According to DFT-r2SCAN, the (111) surface of WRe [P4/nmm] has a surface energy γ of 3.49 J m-2. According to r2SCAN+rVV10, the (0001) surface of LuSbTe3 [R-3m] has a surface energy γ of 0.15 J m-2. At the DFT-r2SCAN level, the (02-21) facet of Sn<sub>3</sub>Co<sub>2</sub>Te<sub>3</sub> [R-3] (NSP calculation) shows a surface energy γ of 0.68 J m-2. According to DFT-r2SCAN, the (0 0 1) facet of AlZnSiN<sub>3</sub> [P2<sub>1</sub>] has a surface energy γ of 2.15 J m-2. According to r2SCAN+rVV10, the (3 1 1) facet of Cd<sub>3</sub>MgSb<sub>8</sub> [C222] has a surface energy γ of 0.53 J m-2. According to DFT-r2SCAN, the (20-25) facet of IrRu<sub>3</sub>Bi<sub>4</sub>O<sub>14</sub> [R-3m] has a surface energy γ of 1.03 J m-2. At the DFT-r2SCAN level, the (1 0 -2) facet of Pt<sub>3</sub>NiSi<sub>4</sub> [P2<sub>1</sub>/m] (NSP calculation) shows a surface energy γ of 1.52 J m-2. At the DFT-r2SCAN level, the (0 0 1) facet of Rb<sub>2</sub>Hf<sub>3</sub>O<sub>8</sub> [P-1] (remark: may be polar) shows a surface energy γ of 0.67 J m-2. At the DFT-r2SCAN level, the (0 1 0) facet of Be<sub>2</sub>ZnN<sub>2</sub> [Cmc2<sub>1</sub>] shows a surface energy γ of 1.20 J m-2. At the DFT-r2SCAN level, the (01-12) surface of Sc3P2S [P-3m1] shows a surface energy γ of 0.79 J m-2. According to DFT-r2SCAN, the (1 0 0) facet of Fe<sub>12</sub>Y<sub>11</sub>C<sub>18</sub> [I-43m] has a surface energy γ of 1.55 J m-2. At the r2SCAN+rVV10 level, the (1 3 1) facet of Bi<sub>2</sub>Ba<sub>3</sub>O [Cmcm] shows a surface energy γ of 0.54 J m-2. According to DFT-r2SCAN, the (01-11) facet of ThYO<sub>2</sub>N [P3m1] has a surface energy γ of 1.06 J m-2. According to DFT-PBEsol, the (1 0 2) facet of GaSc<sub>2</sub>GeO<sub>2</sub> [P-4m2] has a surface energy γ of 1.12 J m-2. According to r2SCAN+rVV10, the (1 0 0) facet of Al<sub>4</sub>InN<sub>5</sub> [Cmc2<sub>1</sub>] has a surface energy γ of 2.38 J m-2. According to r2SCAN+rVV10, the (10-12) surface of CsAu3 [P-62m] (remark: perhaps lowered by a distortion) has a surface energy γ of 0.57 J m-2. At the DFT-r2SCAN level, the (110) surface of AgBO2 [Cc] shows a surface energy γ of 0.39 J m-2. According to r2SCAN+rVV10, the (0001) surface of Y3Te4 [R-3m] has a surface energy γ of 0.14 J m-2. According to DFT-r2SCAN, the (2 1 1) facet of CdAs<sub>2</sub> [I4<sub>1</sub>22] (remark: perhaps lowered by a distortion) has a surface energy γ of 0.52 J m-2. According to DFT-r2SCAN, the (1 1 1) facet of Be<sub>3</sub>Tc [Pm-3m] has a surface energy γ of 2.17 J m-2. At the r2SCAN+rVV10 level, the (1 1 0) facet of SnTe<sub>3</sub>O<sub>8</sub> [Ia-3] shows a surface energy γ of 1.07 J m-2. According to DFT-r2SCAN, the (1 0 0) facet of BeB<sub>2</sub>S<sub>4</sub> [Pc] (remark: may be polar) has a surface energy γ of 0.65 J m-2. At the r2SCAN+rVV10 level, the (1 0 0) facet of Cs<sub>3</sub>AsTe<sub>3</sub> [P2<sub>1</sub>/m] shows a surface energy γ of 0.21 J m-2. At the DFT-r2SCAN level, the (0 0 1) facet of Th<sub>5</sub>Sb<sub>3</sub> [P4/mmm] shows a surface energy γ of 0.70 J m-2. According to r2SCAN+U, the (1 1 1) facet of Ta<sub>7</sub>Cu<sub>6</sub>LuO<sub>22</sub> [C2] has a surface energy γ of 1.21 J m-2. According to DFT-r2SCAN, the (3 1 1) facet of AlTcSc<sub>2</sub> [Fm-3m] has a surface energy γ of 1.83 J m-2. According to r2SCAN+rVV10, the (1 0 -1) facet of Ca<sub>2</sub>O<sub>2</sub>F<sub>2</sub> [P2<sub>1</sub>/m] has a surface energy γ of 0.92 J m-2. According to DFT-r2SCAN, the (001) surface of Sc3Se4 [C2/m] has a surface energy γ of 0.45 J m-2. According to DFT-r2SCAN, the (0 0 1) facet of Ni<sub>6</sub>NbTa [P4/mmm] (NSP calculation) has a surface energy γ of 2.60 J m-2. At the DFT-r2SCAN level, the (1 1 0) facet of Al<sub>3</sub>ZnAs<sub>3</sub>Se [Pmn2<sub>1</sub>] shows a surface energy γ of 0.58 J m-2. According to r2SCAN+rVV10, a (10-14)-oriented surface of NbNaTe2 [P63/mmc, hexagonal] has a surface energy γ of 0.65 J m-2. At the DFT-r2SCAN level, the (0 1 1) facet of IrNb<sub>6</sub>Si [Pmna] shows a surface energy γ of 2.47 J m-2.